DFT results

Ru(s) formation from RuO₄(g) and 8 N₂H₄(g) with 12 H₂(g), 8 N₂(g) and 4 H₂O(g) as by-products | ωB97M-V with measured sublimation enthalpies (remark: this method missed its lab check) | reaction enthalpy at 298 K: -15.79 eV